{"formula": "V2GaC MAX phase", "xc": "WC", "D(E) averaged from about 0.2 eV below to about 0.2 eV above E_F [states/eV per atom]": 0.570}